Task: estimate the r2SCAN+rVV10 result for the (10-10) surface of Zr2AlN (P63/mmc).
Answer: work function 3.7 eV